aqueous cleavage of the Si-Si bond of Si(OSiH3)3-SiH3 (a cluster model of silicon under its native oxide) by F⁻, plus 3 explicit H2O, etchant conc. 1 M, proceeding associatively by LC-ωPBE-D3(BJ)/SMD//B3LYP-D4 (remark: this method missed its lab check; the change with temperature is unreliable) → log10 of the Eyring rate per bond in s⁻¹ (80 °C, 1 mol/L of etchant) -0.9
CoAl (space group #221), freestanding 0.4-nm-thick (110)-oriented thin film, d = 2 ML, current parallel to [1-10], T = 300 K by PBEsol (remark: not checked against measurements; functionals differ widely on its moments) → ballistic conductance per width (Fermi level shifted by -0.2 eV) 8.30 G₀/nm, ballistic conductance per width (Fermi level shifted by -0.1 eV) 7.58 G₀/nm, ballistic conductance per width (Fermi level shifted by +0.1 eV) 6.77 G₀/nm, ballistic conductance per width (Fermi level shifted by +0.2 eV) 5.98 G₀/nm
HCl adsorbed on Si-terminated MnP-type RhSi(011) (axes b < a < c) by optB88-vdW//rev-vdW-DF2 (remark: the same calculation in rev-vdW-DF2 missed its lab check) → adsorption energy (negative if bound) -0.37 eV
alpha-Al2O3 (space group R-3c), As on Al's site, charge -2, As relaxed off the site, no free-carrier scattering, 1e20 defects/cm³, averaged over directions by HSE06 (partly with r²SCAN force constants) + T-matrix and Boltzmann transport (remark: the same calculation in r2SCAN missed its lab check on dopants that give free carriers; the defect's scattering is probably a little low) → lattice thermal conductivity at 200 K 37.5 W/(m K), lattice thermal conductivity at 400 K 18.6 W/(m K), lattice thermal conductivity at 600 K 13.2 W/(m K)
Si0.5Ge0.5(100)-2×1 with one H saturating the dangling bond of each dimer atom, etch step (*Si)2(*SiH)Ge(OH) + H2O(g) → (*Si)(*SiH)Ge(OH)2 + *SiH (H2O breaking the Ge-Si back bond), Ge site with initial bond lengths Ge-O 1.81 Å and Ge-Si 2.40, 2.42, 2.46 Å, breaking the 2.42 Å bond, 1.22 nm² cell by r²SCAN+rVV10 (remark: not checked against measurements; one random arrangement of the alloy) → adsorption energy before reaction (negative if bound) -0.50 eV, reaction energy (from the separated reactants to the product) 0.27 eV
gas-phase addition pathway from MoO2F2 + H2O to MoO(OH)2F2 by ωB97X-D3(BJ) → Hirshfeld charge on the Mo in the first reactant 1.10 e, H-O distance (reacting bond in the second reactant) 0.96 Å, H-O Mayer bond order (reacting bond in the second reactant) 1.00
gas-phase dissociative ionization e⁻ + GaMe2(hfac) → GaMe(hfac)⁺ + CH3 + 2 e⁻, hfac: hexafluoroacetylacetonato by B2GP-PLYP-D3(BJ)//ωB97X-D3(BJ) (remark: not checked against measurements) → thermochemical threshold energy at 0 K 9.63 eV
unsupported (-111) nanosheet comprising 2 cationic layers of m-Hf0.5Zr0.5O2 (P21/c), 44 Å² in-plane cell with alternate Hf and Zr layers, 4 O replaced by 4 × 2 F at each of the two surfaces by r²SCAN+rVV10 (remark: not checked against measurements; it may have no barrier to the lower form; only metastable) → mean bond length of F bound to 1 cation (at the face with the lower vacuum level) 1.88 Å, mean Bader charge of F bound to 1 cation (at the face with the lower vacuum level) -0.64 e, mean bond length of F bound to 2 cations (at the face with the lower vacuum level) 2.16 Å, mean Bader charge of F bound to 2 cations (at the face with the lower vacuum level) -0.72 e, mean bond length of F bound to 3 cations (at the face with the lower vacuum level) 2.22 Å, mean Bader charge of F bound to 3 cations (at the face with the lower vacuum level) -0.77 e
pair of neutral Ca and Kr atoms in vacuum, lowest-energy electronic state found by scalar-relativistic r²SCAN → highest occupied orbital energy (1.2 Å apart) -3.27 eV, highest occupied orbital energy (1.3 Å apart) -3.46 eV, highest occupied orbital energy (1.4 Å apart) -3.31 eV, highest occupied orbital energy (1.5 Å apart) -3.19 eV, highest occupied orbital energy (1.6 Å apart) -3.14 eV, highest occupied orbital energy (1.8 Å apart) -3.13 eV
polar orthorhombic (Pca21) Hf0.5Zr0.5O2 with Gd on 12.5% of the cation sites and Nb on 12.5% of the cation sites, mechanically free, single Hf12Zr12Gd4Nb4O64 SQS, monodomain, long axis as 1, polarization as 3, sign of P taken from the fluorite reference by HSE06 (remark: not checked against measurements) → elastic constant C44 81 GPa, elastic constant C55 58 GPa, elastic constant C66 104 GPa
amorphous In-Ga-Zn-O (In:Ga:Zn = 1:1:4), Zn atom (bonded to 4 O; to 5 O without the defect; 2.61 Å from the defect) at an O vacancy holding one H (charge +1; as H on metal; the missing O was bonded to 1 In, 1 Ga and 2 Zn; nearest metals Ga at 1.9 Å, Zn at 2.0 Å, In at 2.5 Å, Zn at 2.6 Å and Zn at 3.3 Å) by HSE06 on r²SCAN geometries (remark: such values missed their lab check; a learned potential made the glass) → quadrupole coupling C_Q of ⁶⁷Zn -19.1 MHz
unpassivated silicon (100) in the p(2×2) tilted-dimer structure, Cl atom (bonded to Si of the surface) of the adsorbed product of the step HfCl4 → HfCl3* + Cl*, surface concentration Γ = 0.85 nm⁻² by r²SCAN ΔSCF on r²SCAN+rVV10 geometries (remark: not checked against measurements; the product may have lower forms) → core-level Cl 2p3/2 binding-energy shift (relative to Cl bonded to Hf in gaseous HfCl4) -2.10 eV, initial-state part of the Cl 2p3/2 shift (relative to Cl bonded to Hf in gaseous HfCl4) -0.31 eV, final-state (screening) part of the Cl 2p3/2 shift (relative to Cl bonded to Hf in gaseous HfCl4) -1.79 eV
gaseous difluoromethane (CH2F2), C atom (bonded to 2 H and 2 F), isolated, in vacuum by PBEsol ΔSCF on r²SCAN+rVV10 geometries → core-level C 1s binding energy (from the vacuum level, calibrated to one measured line) 296.21 eV, core-level C 1s binding-energy shift (relative to C bonded to 4 H in gaseous CH4) 5.37 eV
clean Mo(110), reaction Ta(NMe2)5 → Ta(NMe2)4* + NMe2* (Ta(NMe2)5 = pentakis(dimethylamido)tantalum), supercell area 1.12 nm², p_gas = 10 Pa by transition-state theory on r²SCAN+rVV10 (remark: this method missed its lab check on sticking probabilities; the adsorbed molecule has a nearly broken bond; the saddle covers only part of the step; with estimated vibrations) → log10 of the net rate per site in s⁻¹, ignoring competing reactions (150 °C) -1.7, log10 of the net rate per site in s⁻¹, ignoring competing reactions (250 °C) 1.1, log10 of the net rate per site in s⁻¹, ignoring competing reactions (350 °C) 3.0, log10 of the net rate per site in s⁻¹, ignoring competing reactions (450 °C) 3.8
Pca2₁ ZrO2 with 3.12% Ca on cation sites, compensated by vacancies on 1.56% of O sites, no applied stress, one quasirandom Zr31CaO63 supercell, single-domain homogeneous reversal by way of the T phase (P4_2/nmc) by LDA (remark: not checked against measurements) → switching barrier 27.3 meV per formula unit, energy of the reversed state relative to the start, with the dopants left in place 13.0 meV per formula unit, spontaneous polarization (half the charge switched along c) 50.8 μC/cm²
tetragonal (P42/nmc) ZrO2 with Gd on 12.5% of the cation sites and compensating vacancies on 3.12% of the O sites, stress-free, one quasi-random Zr28Gd4O62 cell by HSE06 on r²SCAN+rVV10 geometries (remark: the same calculation in r2SCAN+rVV10 missed its lab check; a more distorted form of the stress-free polar phase is lower) → energy relative to the polar Pca21 phase -43.8 meV per formula unit
m-ZrO2, oxygen-site carbon adjacent to a vacancy on the oxygen sublattice (C_O–V_O), charge -2, on the O site with 4 Zr at 2.15 to 2.27 Å, atom: C with 4 Zr at 2.11 to 2.18 Å and 2 O at 2.64 to 2.73 Å, part of the defect by PBEsol ΔSCF on r²SCAN geometries (remark: such values missed their lab check; less sure, as charge may have moved towards the hole) → core-level C 1s binding-energy shift (relative to interstitial C at charge +4) -11.00 eV
gaseous 1,4-di-tert-butyl-1,4-diazabutadiene (tBu-dad), C atom (bonded to N and 3 C; one of 2 alike), isolated, in vacuum by r²SCAN ΔSCF on r²SCAN+rVV10 geometries → core-level C 1s binding energy (from the vacuum level, calibrated to one measured line) 291.27 eV, core-level C 1s binding-energy shift (relative to C bonded to 4 H in gaseous CH4) 0.43 eV, initial-state part of the C 1s shift (relative to C bonded to 4 H in gaseous CH4) 1.77 eV, final-state (screening) part of the C 1s shift (relative to C bonded to 4 H in gaseous CH4) -1.34 eV
amorphous phase of InGaZnO4 (270 K/ps quench), 24 Ga atoms, quenched sample no. 8, free of defects by r²SCAN with semicore states (remark: such values missed their lab check; a learned potential made the glass) → mean size of the quadrupole coupling C_Q of ⁷¹Ga (over all) 18.3 MHz, mean size of the quadrupole coupling C_Q of ⁷¹Ga (over the 17 bonded to 4 O) 18.2 MHz, mean size of the quadrupole coupling C_Q of ⁷¹Ga (over the 6 bonded to 5 O) 20.2 MHz
HfO2/SiO2 (Al-doped) on Si(001), Si atom (bonded to 4 Si at 2.33 to 2.37 Å; 1.8 Å into the Si from the Si/SiO2 interface at the channel's upper face) in a stack by HSE06 ΔSCF (remark: atoms' shifts narrowly missed their lab check; one small model of the interface; the frozen core made Si's shifts 12% too large in test molecules) → core-level Si 2p binding-energy shift (relative to the mean line inside the Si) -0.24 eV
Hf(OEt)4 adsorbed on amorphous SiO2 with 4.1 OH per nm², coverage 0.34 per nm², intact by RPBE-D3//r²SCAN+rVV10 (remark: the same calculation in r2SCAN+rVV10 missed its lab check; one small patch, and a learned potential made the glass; counts from the monomer, though the vapour can be largely dimers; the surface is metastable, as it has a lower form; at best metastable, as a reacted form is lower in r2SCAN+rVV10) → adsorption energy (negative if bound) -1.31 eV
disordered RuO2 layer on Ru(0001), with 3.8 OH per nm² (a model of ruthenium's native oxide), reaction pyridine → C5H5N* (in which its C bonds to the surface's O), 1.57 nm² cell by RPBE//r²SCAN+rVV10 (remark: r2SCAN+rVV10 missed its lab check on barriers; a higher saddle may lie on the way; includes a rearrangement of the surface; its electronic state is in doubt; one patch of a glass that a learned potential made) → activation barrier (from the adsorbed state) 1.93 eV
clean Rh(111), Cl atom (bonded to 3 Rh of the surface; one of 2 alike) of reacted InCl3 (split into ClIn (on Rh) and 2 × Cl (on Rh)), surface concentration Γ = 1.01 nm⁻² by r²SCAN on r²SCAN+rVV10 geometries (remark: other products may be lower) → Bader charge of Cl (ground state) -0.39 e, Bader charge of Cl (with the core hole, counting its charge) -0.01 e, adsorbate's gain of Bader electrons with the core hole (which overstates the charge transfer) 0.66
amorphous In-Ga-Zn oxide (In:Ga:Zn = 3:1:2), In atom (neighbours O at 2.10, 2.16, 2.16 and 2.24 Å; nearest metal Zn at 3.01 Å; 2.1 Å from the defect) with the most spin in its sphere at an O vacancy (charge +1; the missing O was bonded to 3 In and 1 Zn; nearest metals Zn at 1.7 Å, In at 2.1 Å, In at 2.4 Å, In at 2.7 Å and In at 3.4 Å) by r²SCAN (remark: a learned potential made the glass; it may ionize in a larger cell; this form is never the stable one in HSE06) → net s spin on the atom (in its PAW sphere) 0.101 electrons, net p spin on the atom (in its PAW sphere) 0.062 electrons, net d spin on the atom (in its PAW sphere) 0.005 electrons